We ran r2SCAN+rVV10 on NaAg3HfSe4 (P-43m, #215) (at 300 K) and found that its upper cut-off frequency enclosing 50% of the integrated spectral thermal conductivity κ(ω) is 18 cm-1 and its upper cut-off frequency enclosing 90% of the integrated spectral thermal conductivity κ(ω) is 75 cm-1.

We ran r2SCAN+rVV10 on CsErZnSe3 (Cmcm, #63) (at 300 K) and found that its lattice thermal conductivity κL of an individual 100 nm crystallite along the a axis is 2.1 W m⁻¹ K⁻¹, its κL along b in a single 100 nm grain is 0.52 W m⁻¹ K⁻¹ and its c-axis lattice thermal conductivity of a single 100 nm grain is 1.2 W m⁻¹ K⁻¹.

When Hf2FePdSb2 (I-42d) is calculated with r2SCAN, the ion-clamped dielectric constant is 17.6, the ionic permittivity is 8.86, the refractive index n is 4.19, the double refraction is 0.005, the optical reflectivity at photon energies below Eg is 0.378 and the αel is 23.9 Å³ per formula unit.

We ran r2SCAN on AlSnSbO6 (P-31c, #163) (at 600 K) and found that its phononic part of the thermal conductivity is 11 W m⁻¹ K⁻¹, its lattice thermal conductivity κ_pure of isotopically pure material is 11 W m⁻¹ K⁻¹, its phonon thermal conductivity for a grain size of 100 nm is 7.2 W m⁻¹ K⁻¹, its phonon thermal diffusivity Dph is 3.0 mm²/s, its CV/V is 3.51 MJ/(m³ K) and its heat-capacity-weighted anharmonic phonon linewidth as a percentage of frequency is 1.6.

We ran HSE06 + spin-orbit coupling on holes in CuGa5S8 (P-42m, #111) and found that its maximum PF/τ at 300 K is 20 ×10¹⁰ W/(m K² s), its maximum PF/τ at 600 K is 40 ×10¹⁰ W/(m K² s) and its maximum PF/τ at 900 K is 49 ×10¹⁰ W/(m K² s).

When CaMnTi2O6 (P42mc, #105) (at 600 K) is calculated with r2SCAN+U, the phononic part of the thermal conductivity for heat flow along the crystallographic a axis is 2.7 W m⁻¹ K⁻¹, the κ_lat (b axis) is 2.7 W m⁻¹ K⁻¹ and the κph ∥ c is 2.2 W m⁻¹ K⁻¹.

When Na4FeO3 (Cc, #9) (at 300 K) is calculated with r2SCAN+U, the upper cut-off frequency enclosing 50% of the integrated spectral thermal conductivity κ(ω) is 55 cm-1 and the upper cut-off frequency enclosing 90% of the integrated spectral thermal conductivity κ(ω) is 196 cm-1.

We ran HSE06 + spin-orbit coupling on holes in Zn4SeS3 (P-43m) and found that its maximum power factor per unit relaxation time (PF/τ) for Seebeck magnitudes ≥ 100 μV/K at 300 K is 9.9 ×10¹⁰ W/(m K² s).